First-principles data

compound & symmetry & system & method & remark & result & expt. \\
\hline
(001)-oriented Al₂Cu surface & P2/m & 6.5 Å film & PBEsol & - & average nearest-neighbor distance ⟨d_NN⟩ 2.632 Å; z_max − z_min of the slab's atomic positions 4.718 Å; shortest interatomic distance d_min 2.552 Å & - \\
ordered NaCl₀.₅Br₀.₅ & R-3m & neutral chlorine vacancy, 28-atom cell, from the pure elements & PBE & - & formation energy E_f 4.44 eV & - \\
CoAgCu2 & Pmm2 & - & PBEsol & - & a 2.562 Å; lattice constant b 4.239 Å; unit-cell edge length c 4.634 Å & - \\
(110)-oriented L10 NiCu surface & - & 14.2 Å film & r2SCAN & - & work function Φ 4.83 eV & - \\
Pb3S2Se & I4/mmm & (110) surface, 11.9 Å film & PBEsol & - & average nearest-neighbor distance ⟨d_NN⟩ 2.764 Å; z_max − z_min of the slab's atomic positions 9.042 Å; shortest interatomic distance d_min 2.706 Å & - \\
(010)-oriented Mg₅ZnO₆ surface & Cmmm & 19.0 Å film & HSE06 & - & calculated energy band gap 3.96 eV & - \\
Al2SeS & R3m & sheet, 2 layers & CHGNet 0.3.0+D3(BJ) (machine-learned potential) & - & cleavage energy 0.60 J/m2 & - \\
SnCuO₂ & P4mm & two-dimensional (2D) nanosheet, 2 layers & rVV10 & doubtful & density of states at the Fermi level 0.257 states/eV per atom & - \\
(11-20)-oriented Y₄CdAs₄S surface & R3m & 4.5 Å film & PBE & - & average nearest-neighbor distance ⟨d_NN⟩ 2.731 Å; z_max − z_min of the slab's atomic positions 2.156 Å; shortest interatomic distance d_min 2.524 Å & - \\
WGeSi & Cmmm & - & WC & - & near-Fermi-level density of states (DOS, window half-width ≈ 0.2 eV) 0.182 states/eV per atom & - \\
4H-SiC & - & - & PBE & - & E_f -0.27 eV/atom & formation enthalpy -66.6 kJ/mol (4H) \\
(11-20)-oriented In₂SiS surface & R3m & 4.3 Å film & r2SCAN+rVV10 & - & ionization energy 5.38 eV & - \\
Ni₂HgSi & - & slab cut parallel to the (110) plane, about 8 Å thick (on the ordered crystal's own axes), with Mg for the outermost Hg & PBE & - & calculated energy band gap 0.00 eV & - \\
Mg₂ZnO₃ & P2/m & lithium-for-zinc substitution, 1 in 8 & HSE06 & - & calculated largest energy gap near the Fermi level 4.511 eV; calculated E_gap (HOMO-LUMO) 0.000 eV; net μ_spin per cell 1 μB; largest atomic spin magnetic moment 0.150 μB & - \\
stibnite Sb2S3 & Pnma & sheet, 2 layers & PET-OMAD-S+D3(BJ) (machine-learned potential) & - & cleavage energy 0.86 J/m2 & - \\
HfZrTiN₃ & Fmm2 & - & r2SCAN & - & near-Fermi-level density of states (DOS, window half-width ≈ 0.4 eV) 0.341 states/eV per atom & - \\
corderoite (Hg₃S₂Cl₂) & I2₁3 & selenium-for-chlorine substitution, 25% Se & PBE & - & net μ_spin per cell 1 μB; largest atomic spin magnetic moment 0.471 μB & - \\
HAlSO & - & two-dimensional (2D) nanosheet & PBE+D4 & - & ionization energy 5.51 eV & - \\
(100)-oriented LaNi₂P₂ surface & I4/mmm & 7.9 Å film & LDA & doubtful: it includes the strain energy of another functional's geometry & E_surf 1.51 J/m2 & - \\
sellaite (MgF₂) & - & under -1.6% of biaxial strain in the (001) plane & PBE & - & a 4.609 Å; unit-cell edge length c 3.117 Å & unstrained MgF2 (sellaite, rutile type, P42/mnm): a = 4.61, c = 3.06 Å \\
In₃PAsSb & - & slab cut parallel to the (100) plane, about 9 Å thick ({100} on the underlying tetragonal axes), with Bi for the outermost As & PBEsol & - & ionization energy 4.25 eV & - \\
(111)-oriented Nb surface & Im-3m & 9.4 Å film & PBEsol & - & work function Φ 3.87 eV & work function 4.36 eV (bcc, single crystal, (111) face) \\
BiSb₃Se₂Te₄ & - & two-dimensional (2D) nanosheet & TPSS & - & CBM effective mass 0.10 m0 & - \\
WMoS₃Se & Cm & - & r2SCAN+D3(BJ) & - & a 12.67 Å; lattice constant b 3.206 Å; unit-cell edge length c 5.546 Å; crystallographic density D_x 6.779 g/cm^3; average nearest-neighbor distance ⟨d_NN⟩ 2.419 Å; conventional unit cell angle β 98.35 deg & - \\